Simulation summary

ordered Hf0.5Ti0.5O2 in F-43m by DFT (PBE) => lowest ω_opt(Γ) (< 0 if imaginary) 43.68 cm⁻¹, relative permittivity εr (electronic contribution, averaged over directions) 2.697